amorphous In-Zn oxide (In:Zn = 2:1), O atom (bonded to 3 In and 1 Zn at 1.97 to 2.28 Å), defect-free, quenched sample 8 by LAK on r2SCAN geometries (remark: such values missed their lab check; a learned potential made the glass) → C_Q (e²qQ/h) of ¹⁷O -1.98 MHz
P on Si's site with added H near the interface of pseudomorphic Si0.5Ge0.5 on Si(001), 3.4 Å into the Si from interface 1 by r²SCAN (remark: one site in one model; one charge is only metastable; the passivant doesn't stay bonded at the defect; its depth differs with its charge; the same calculation in HSE06 missed its lab check) → thermodynamic charge-state transition energy (+2/0) from the valence band top of Si0.5Ge0.5 -0.36 eV, thermodynamic charge-state transition energy (+1/0) from the valence band top of Si0.5Ge0.5 -0.43 eV
interstitial H in amorphous Sn-Zn oxide (Sn:Zn = 1:2), Fermi level at the conduction band minimum, against ½H2 by HSE (remark: a learned potential made the glass; not checked against measurements; some of its traps are shallow in r2SCAN, and may ionise in a larger cell) → standard deviation of the formation energy over sites, charge state -1 0.45 eV, SD over sites of the formation energy E_f in the -1 charge state (non-hydride configurations excluded at -1) 0.40 eV
SiH4 on the Si/Ti-terminated C54 TiSi2(131) surface (a < b < c setting) by optB88-vdW//rev-vdW-DF2 (remark: the same calculation in rev-vdW-DF2 missed its lab check on binding energies; some starts fell apart, so it may be short-lived) → harmonic free energy of adsorption at 10 Pa and 200 °C 0.12 eV, harmonic free energy of adsorption at 10 Pa and 300 °C 0.36 eV, harmonic free energy of adsorption at 10 Pa and 400 °C 0.59 eV
complex of Ti(C2H5)(CH3)Cl2 with Al(C2H5)2Cl formed when Ti(CH3)Cl3 and Al(C2H5)3 exchange ligands in the gas phase, singlet by ωB97X-D3(BJ) → molar entropy at 298 K and 1 bar referenced to the isolated reactants -179.0 J/(mol K), additional inter-reactant Cl–Al bond distance 2.28 Å, Cl-Al Mayer bond order (extra bond between the reactants) 0.61, Hirshfeld group charge Q of the atoms originating from the first reactant -0.02 e
RuO2 (space group P4_2/mnm), Ar interstitial migration by r²SCAN (remark: not checked against measurements; run without spin, though r2SCAN would give the crystal moments; the small cell strains the interstitial, raising its energy; reaching this path from the most stable site may cost more) → migration energy for three-dimensional diffusion excluding zero-point energy 1.41 eV, ZPE-corrected migration barrier for 3D diffusion 1.39 eV
reaction CHC* → CH* + C* on Ru/Si-terminated CsCl-type RuSi(110) precovered with 14.4 Si per nm², 0.97 nm² cell by rev-vdW-DF2 (remark: this method missed its lab check on clean surfaces' barriers; the surface itself rearranges) → transition-state energy relative to that on the clean surface, both referenced to the gas phase 0.21 eV
F_O in amorphous In-Ga-Zn-O (In:Ga:Zn = 2:1:2), at an O site originally bonded to Ga at 1.82 Å, In at 2.17 Å, In at 2.27 Å, In at 2.31 Å by HSE (remark: a learned potential made the glass; not checked against measurements; one site in one model) → Fermi level, counted upwards from the conduction band minimum, at which the ion takes two electrons and parts into a neutral O vacancy and a distant ion (charge +1) 0.89 eV